When epsilon-indium sulfide (under uniaxial strain of +1.5% in the [0001] direction) is calculated with GLLB-SC, the theoretical direct gap E_g,dir is 1.693 eV. When unstrained In2S3 (β, I41/amd) is measured, the smallest direct gap is 2.03 eV (300 K, optical).
When Sn3S2Se2Te2 (#156) is calculated with TM, the DOS within ~0.2 eV of E_F is 0.233 states/eV per atom.
When ordered Mg1.5Zn0.25Cd0.25PdSi (#8) is calculated with DFT-PBEsol, the DOS within ~0.4 eV of E_F is 0.276 states/eV per atom.
We ran hybrid DFT (HSE06) on SrMn2F6 (P-31m) and found that its total magnetic moment per atom is 1.11 Bohr magnetons per atom.
We ran DFT-PBEsol on KLiTlSb (#160) and found that its G_Hill is 9.05 GPa, its Hill Young's modulus E_H is 23.22 GPa, its c11 is 38.98 GPa, its c12 is 14.47 GPa and its c13 is 10.93 GPa.
We ran PET-OMat-S (machine-learned potential) on Pt4GeSe5 (#166) (remark: without LO-TO splitting) and found that its maximum zone-center phonon frequency (no LO-TO splitting) is 161 cm-1.
We ran DFT-PBEsol on MgGa2SnN4 (#25) (uniaxial ε_[010] = -3.6%, ε_⊥ = 0) and found that its strain energy per atom is 15.09 meV atom⁻¹ and its σ (uniaxial, tension positive) is -10.74 GPa.
When FeIr2Zn (R-3m) (spins up-up-down-down) is calculated with DFT (LDA), the total magnetic moment per atom is 0.00 Bohr magnetons per atom.
We ran PET-OMat-S (machine-learned potential) on IrNi3Ag4 (R3m) and found that its average volume per atom is 14.7 A^3/atom.
When ordered Mg0.5Cd0.5TlF3 (#123) (P = 3 GPa) is calculated with DFT (LDA), the theoretical band gap E_g is 3.25 eV.
When SrPd2In (#166) is calculated with WC, the DOS within ~0.2 eV of E_F is 0.491 states/eV per atom.
When Co3AgCu3 (I4mm) is calculated with v2-sregTM, the DOS within ~0.2 eV of E_F is 0.547 states/eV per atom, the spin polarisation in the vicinity of the Fermi level is -49.21 % and the maximum local spin moment is 1.751 μ_B.
When RuCo4NiTi2 (#166) is calculated with PET-OMat-S (machine-learned potential), the K_0 is 176 GPa.
We ran DFT (r2SCAN) on Mn2CSb (#194) and found that its E_form is 0.08 eV/atom.
We ran hybrid DFT (HSE06) on ordered Sc0.2In0.6Al0.2N (#44) ((001) plane strained biaxially by +3%, remaining dimensions unchanged) and found that its mean nearest-neighbour distance is 2.117 angstrom, its shortest N–neighbor distance in the first coordination shell is 1.993 angstrom and its d_max from N to its first coordination shell is 2.199 angstrom.
When Ti4CrN4 (#87) ((001) plane strained biaxially by +3.6%) is calculated with DFT (r2SCAN), the total magnetic moment per atom is 0.27 Bohr magnetons per atom.
We ran DFT (r2SCAN) on Sc2S2Se (#71) ([001], [100] shear strain component = +3%) and found that its strain energy per atom is 2.993 meV atom⁻¹ and its shear stress τ is 1.394 GPa.
When C13H10N4O5 (C2) (+3% biaxial strain in the (010) plane, other dimensions held) is calculated with HISS, the electron band mass is 3.71 m₀.
We ran OFR2 on V3Nb3Ge2Si (P-62m) (spins ferromagnetic) and found that its total magnetic moment per atom is 0.40 Bohr magnetons per atom.
When Cd6S2SeTe3 (#8) ((001) plane strained biaxially by +2%) is calculated with DFT-PBEsol, the electron band mass is 0.05 m₀.
When VPt2Se6 (#164) (lattice parameters set to VPt2S6 values) is calculated with rev-vdW-DF2, the DOS within ~0.2 eV of E_F is 0.431 states/eV per atom, the spin polarisation in the vicinity of the Fermi level is 40.82 % and the maximum local spin moment is 1.151 μ_B.
We ran MACE-MPA-0 (machine-learned potential) on Hf2GaN (#166) (remark: without LO-TO splitting) and found that its maximum zone-center phonon frequency (no LO-TO splitting) is 320 cm-1.
When Au2NiSn (#160) is calculated with hybrid DFT (HSE06) (remark: without LO-TO splitting), the maximum zone-center phonon frequency (no LO-TO splitting) is 196 cm-1.
When ordered Ge0.375Si0.625 (#25) is calculated with PET-OMAD-S (machine-learned potential), the E_form is 0.01 eV/atom.
We ran r2SCAN+rVV10 on YRhZn4 (F-43m) and found that its m_h* (harmonic average over directions) is 0.143 m₀.
When In2O3 (indium oxide) (#36) ((001) plane strained biaxially by +1.5%) is calculated with hybrid DFT (HSE06), the theoretical direct gap E_g,dir is 2.627 eV, the strain energy per atom is 3.006 meV atom⁻¹ and the average in-plane stress (tensile positive) is 1.662 GPa. In experiments on unstrained In2O3 (cubic, Ia-3), the band gap is 2.8 eV (direct).
When PbSe (lead selenide) (#63) (lattice parameters set to PbS values) is calculated with vdW-DF-C09, the theoretical band gap E_g is 0.38 eV. Measurements on unstrained PbSe (Fm-3m) find a band gap of 0.28 eV (direct).
We ran DFT (LDA) on RuAgCu2 (#10) and found that its lowest Γ-point phonon frequency excluding acoustic modes (imaginary reported as negative) is 71.87 cm-1.
When TaW4MoAs6 (#156) is calculated with TPSS, the theoretical band gap E_g is 0.00 eV.
We ran DFT (LDA) on InSb3Al4N8 (R3m) (remark: doubtful: it includes the strain energy of another functional's geometry) and found that its E_form is -0.65 eV/atom.
We ran HSEsol on ordered GeTe0.5S1.5 (#5) (under uniaxial strain of -0.5% in the [010] direction) and found that its energy at which optical absorption first reaches 10 per micrometre is 3.079 eV, its reflectance at 589 nm is 21.28 %, its index of refraction n for 589 nm light is 2.712, its extinction coefficient κ (λ = 589 nm) is 0.000, its index of refraction n for 193 nm light is 2.036 and its extinction coefficient κ (λ = 193 nm) is 1.876.
When La2Ru3CoAl4 (#115) is calculated with PET-OMat-S (machine-learned potential), the c44 is 19.86 GPa, the Poisson's ratio (Voigt–Reuss–Hill average) is 0.359, the longitudinal wave speed c_L in a polycrystal is 4.593 km s⁻¹, the speed of sound (shear waves, polycrystal) is 2.151 km s⁻¹ and the Debye temperature from elastic wave velocities is 270.3 K.